## isolated Ag adatom on monolayer MoS$_2$ under 1.5% biaxial tensile strain
r2SCAN+rVV10 results
remark: this method missed its lab check on barriers
surface migration energy by the hopping mechanism, easiest direction: 0.073 eV